| formula | symmetry | system | method | remark | density of electronic states g(E) within roughly 0.2 eV on either side of the Fermi level [states/eV per atom] | near-E_F spin polarization [%] | largest atomic spin magnetic moment [μ_B] |
|---|---|---|---|---|---|---|---|
| MnTiBa2Se6(10-10) | P-3m1 | 18.0 Å thick film | r2SCAN meta-GGA | not the ground state | 0.260 | 1.20 | 3.095 |